DFT results

The reaction Ge-O + HBr → Ge-Br + H-O of one molecule with one Ge-O bond in glassy GeO2 (attack at the Ge of one GeO4 unit, 1.74 Å bond taken as typical, leaving O shared by 2 Ge with a bridging angle of 127°) was studied in rev-vdW-DF2 on r2SCAN+rVV10 geometries (remark: the same calculation in r2SCAN+rVV10 missed its lab check on reaction energies; a learned potential made the glass; the attacked bond doesn't fully break), where its reaction energy (from the free gas and the empty glass, negative if favourable) equals 0.35 eV.
The reaction O-WF5* + H2O → O-WF4(OH)* + HF (co-reactant's ligand exchange; following O-H* + WF6 → O-WF5* + HF; the grafted W is bonded to one O of the surface) on α-Al2O3(0001) hydroxylated to 15.3 bridging OH/nm² (periodic cell with a 1.37 nm² cross section) was studied in rev-vdW-DF2//r2SCAN+rVV10 (remark: not checked against measurements; other bonds change too), where its reaction energy (from the separated reactants to the separated products) equals -0.06 eV, its reaction energy (from the separated reactants to the adsorbed products, before desorption) equals -0.76 eV and its desorption energy of the gaseous product equals 0.70 eV.
Within PBE0-D3(BJ) on r2SCAN+rVV10 geometries, the reaction Zn-O + H2 → Zn-H + H-O of one molecule with one Zn-O bond in glassy ZnSnO3 (minimum from a search over such bonds) (remark: the same calculation in r2SCAN+rVV10 missed its lab check on reaction energies; a learned potential made the glass; the search is unsure in glasses with a metal; reducing the cations instead may be far more favourable) is found to have a reaction energy (from the free gas and the empty glass, negative if favourable) of 0.21 eV.
the formation of Al(N(CH3)2)* and F* from Al(N(CH3)2)F* on the Al-terminated (10-11) facet of Ni2Al3 was studied in optB88-vdW//rev-vdW-DF2 (remark: this method puts whole depositions too far uphill), where its reaction energy (each species adsorbed separately) equals 0.09 eV.
Within r2SCAN on r2SCAN+rVV10 geometries, the reaction Al-N + H2S → Al-SH + H-N of one molecule with one Al-N bond in glassy AlN (single 1.84 Å bond chosen for low ETS, 4 N around the attacked Al and 4 Al around the leaving N, whose other bonds make 87°, 119° and 125° with this one) (remark: the same calculation in r2SCAN+rVV10 missed its lab check on reaction energies; a learned potential made the glass; other bonds change too; the search is unsure in glasses with a metal; the attacked bond doesn't fully break) is found to have a reaction energy (from the free gas and the empty glass, negative if favourable) of 1.00 eV.
the reaction Al(CH3CH(CH2)CH3)2Cl* → Al(CH3CH(CH2)CH3)2* + Cl* on Al/Cu-terminated θ-CuAl2(101) was studied in RPBE//rev-vdW-DF2 (remark: this method puts whole depositions too far uphill), where its reaction energy (each species adsorbed separately) equals 0.02 eV.
The reaction O-H* + O-PCl2* → (O)2PCl* + HCl (later ligand exchange; following O-H* + PCl3 → O-PCl2* + HCl; the grafted P is bonded to one O of the surface) on non-crystalline SiO2 with 4.1 surface OH per nm² (1.45 nm² slab cell) was studied in r2SCAN+rVV10 (remark: not checked against measurements; one patch of a glass that a learned potential made), where its reaction energy (to the separated products) equals 0.38 eV, its reaction energy (to the separated products, at the best site found) equals 0.32 eV, its reaction energy (to the adsorbed products, before desorption) equals 0.02 eV and its desorption energy of the gaseous product equals 0.36 eV.
The reaction Si-O + H2 → Si-H + H-O of one molecule with one Si-O bond in glassy Si4O5N2 (minimum from a search over such bonds) was studied in r2SCAN on r2SCAN+rVV10 geometries (remark: the same calculation in r2SCAN+rVV10 missed its lab check on reaction energies; a learned potential made the glass), where its reaction energy (from the free gas and the empty glass, negative if favourable) equals -0.08 eV.
the reaction N2H4* → NH2NH* + H* on Rh(111) precovered with 11.9 F per nm² (1.01 nm² cell) was studied in rev-vdW-DF2 (remark: not checked against measurements), where its reaction energy (each species adsorbed separately) equals 1.19 eV.
Within r2SCAN+rVV10//rev-vdW-DF2, the reaction cyclo[CH2CH2CHCHCH]* → CpH* + H* on Mo/Si-terminated tetragonal MoSi2(110) (remark: not checked against measurements) is found to have a reaction energy (each species adsorbed separately) of 0.01 eV.
the elementary step MoBr4(ads) + Si(ads) → MoBr3(ads) + SiBr(ads) on Si-terminated Mo3Si(110) at a precoverage of 17.7 Si nm⁻² (simulation cell of 1.35 nm² in the surface plane) was studied in optB88-vdW//rev-vdW-DF2 (remark: this method puts whole depositions too far uphill; the surface itself rearranges; an adsorbed state may be short-lived; the search may have missed a lower arrangement of the layer), where its reaction energy (each species adsorbed separately) equals -1.20 eV.
the reaction NiCp(NO)* → Ni(Cp)* + NO* on Al-terminated NiAl(100) was studied in rev-vdW-DF2 (remark: this method puts whole depositions too far uphill; an adsorbate's ring lies on the surface, and has nearly left its metal), where its reaction energy (each species adsorbed separately) equals -1.61 eV.
the elementary step H2O* + F* ⟶ HF* + OH* on F-precovered Ir(211) at 12.8 F per nm² (simulation cell of 1.09 nm² in the surface plane) was studied in rev-vdW-DF2 (remark: not checked against measurements; the layer rearranges into a higher form than its reference, and a lower one may exist; an adsorbed state may be short-lived), where its reaction energy (each species adsorbed separately) equals 0.64 eV.
Within r2SCAN on r2SCAN+rVV10 geometries, the reaction Si-O + HF → Si-F + H-O of one molecule with one Si-O bond in amorphous Na2Si2O5 (lowest found in a search over such bonds) (remark: the same calculation in r2SCAN+rVV10 missed its lab check on reaction energies; a learned potential made the glass; the search is unsure in glasses with a metal; the attacked bond doesn't fully break) is found to have a reaction energy (from the free gas and the empty glass, negative if favourable) of -1.31 eV.
the reaction cyclo[CH(SiCl)CHCHCHCH]* → cyclo[CH(Si)CHCHCHCH]* + Cl* on Ni/Si-terminated NiSi(010) (axes b < a < c) was studied in r2SCAN+rVV10//rev-vdW-DF2 (remark: not checked against measurements), where its reaction energy (each species adsorbed separately) equals -0.01 eV.
conversion of Hf(N(CH3)2)2(NH3)* to Hf(N(CH3)2)2* + NH3* on the Hf/N-terminated (100) facet of HfN was studied in rev-vdW-DF2 (remark: this method puts whole depositions too far uphill), where its reaction energy (each species adsorbed separately) equals -0.05 eV.
Within optB88-vdW//rev-vdW-DF2, the reaction OH* → H* + O* on Si-terminated IrSi(011) (axes b < a < c) precovered with 15.3 Si per nm² (simulation cell of 1.57 nm² in the surface plane) (remark: not checked against measurements; the surface itself rearranges; the layer is metastable) is found to have a reaction energy (each species adsorbed separately) of -1.06 eV.
Within rev-vdW-DF2//r2SCAN+rVV10, the etch step (*O)(*Si)(*SiF)SiF + F(g) → (*O)(*Si)SiF2 + *SiF• (F• breaking the Si-Si dimer bond; O inserted in one of its back bonds) on silicon (100)-(2×1) with a single fluorine on each dimer atom (lateral cell area of 1.18 nm²) (remark: not checked against measurements) is found to have a reaction energy (from the separated reactants to the product) of -4.42 eV.
Within RPBE//rev-vdW-DF2, H2* → 2 H* over amidinate-covered Ru(10-15) at a Me-amd density of 2.4 nm⁻² (1.69 nm² cell, Me-amd: N,N'-dimethylacetamidinate) (remark: not checked against measurements; an adsorbed state may be short-lived; it may split as it lands) is found to have a reaction energy (each species adsorbed separately) of -0.72 eV.
Within rev-vdW-DF2, cyclo[C(CH2CH3)(SiH2)CHCHCHCH](ad) → C2H5C5H4(ad) + SiH2(ad) on CoSi2(110) (Co/Si termination) (remark: not checked against measurements) is found to have a reaction energy (each species adsorbed separately) of -0.01 eV.
Within RPBE//rev-vdW-DF2, Me-amd_ads → CH3NC(CH3)NCH2_ads + H_ads on Co(0001) (Me-amd: N,N'-dimethylacetamidinate) (remark: not checked against measurements) is found to have a reaction energy (each species adsorbed separately) of 0.08 eV.
Within RPBE//r2SCAN+rVV10, the reaction PH2* → PH* + H* (decomposition of an adsorbed fragment; the group's H moves to a surface C atom that is two bonds from its site) at two neighbouring top atoms (C-PH2 and bare C) on otherwise H-covered diamond(111) (periodic cell with a 0.88 nm² cross section) (remark: not checked against measurements) is found to have a reaction energy of -0.75 eV.
the reaction Pt(CH3)(Cp)* → Pt(Cp)* + CH3* on Pt(111) was studied in rev-vdW-DF2 (remark: this method puts whole depositions too far uphill; an adsorbate's ring lies on the surface, and has nearly left its metal), where its reaction energy (each species adsorbed separately) equals 0.00 eV.
C2(ads) → 2 C(ads) on RuAl(110) (Al/Ru termination) was studied in RPBE//rev-vdW-DF2 (remark: not checked against measurements), where its reaction energy (each species adsorbed separately) equals -0.80 eV.
the reaction Ti(N(CH3)2)3(Cp)* + H* → Ti(N(CH3)2)2(Cp)* + HN(CH3)2* on Si-terminated TiSi(210) (axes b < c < a) was studied in optB88-vdW//rev-vdW-DF2 (remark: this method puts whole depositions too far uphill), where its reaction energy (each species adsorbed separately) equals -1.67 eV.
Within rev-vdW-DF2, the reaction Zr(cyclo[C(CH2)CHCHCHCH])* → Zr* + cyclo[C(CH2)CHCHCHCH]* on Si-terminated ZrSi2(021) (axes c < a < b) (remark: this method puts whole depositions too far uphill) is found to have a reaction energy (each species adsorbed separately) of 1.51 eV.
Within rev-vdW-DF2 on r2SCAN+rVV10 geometries, the reaction Si-O + NH3 → Si-NH2 + H-O of one molecule with one Si-O bond in glassy Hf2Si2O5N2 (minimum from a search over such bonds) (remark: the same calculation in r2SCAN+rVV10 missed its lab check on reaction energies; a learned potential made the glass; the search is unsure in glasses with a metal) is found to have a reaction energy (from the free gas and the empty glass, negative if favourable) of -0.19 eV.
splitting of chemisorbed MoOBr3 into adsorbed MoOBr2 and a bromine adatom on Si-terminated Mo5Si3(110) was studied in RPBE//rev-vdW-DF2 (remark: this method puts whole depositions too far uphill), where its reaction energy (each species adsorbed separately) equals -0.72 eV.
The reaction WF5* → WF4* + F* (further dissociation; following WF6 → WF5* + F*; the grafted W is bonded to three N of the surface) on bare β-Si3N4(0001) (1.50 nm² slab cell) was studied in HSE06-D3(BJ)//r2SCAN+rVV10 (remark: not checked against measurements; the starting surface has a lower form), where its reaction energy equals -2.08 eV and its reaction energy (to the product, at the best site found) equals -2.23 eV.
The reaction B(CH3)3(g) → B(CH3)2* + CH3* (dissociative adsorption) at two neighbouring top atoms (bare C and bare C) on 4H-SiC(000-1) that is otherwise covered with H (0.98 nm² slab cell) was studied in r2SCAN+rVV10 (remark: not checked against measurements), where its reaction energy (from the separated reactants to the product) equals -3.52 eV.
Within r2SCAN+rVV10, the etch step (*Br)2(*PH)GaBr → the surface without it + GaBr3(g) (GaBr3 leaving; once the site has reacted with 3 HBr) on clean GaP(110) (lateral cell area of 1.25 nm²) (remark: not checked against measurements) is found to have a reaction energy (to the separated products) of 1.59 eV.
Within rev-vdW-DF2 on r2SCAN+rVV10 geometries, the reaction Ga-O + HCl → Ga-Cl + H-O of one molecule with one Ga-O bond in glassy Ga2O3 (at one 1.79 Å bond selected for low transition-state and product energies, attacked Ga coordinated by 4 O, leaving O by 2 Ga, Ga–O–Ga angle 103°) (remark: the same calculation in r2SCAN+rVV10 missed its lab check on reaction energies; a learned potential made the glass; other bonds change too; the search is unsure in glasses with a metal; the molecule falls apart with no barrier; the attacked bond doesn't fully break) is found to have a reaction energy (from the free gas and the empty glass, negative if favourable) of -1.36 eV.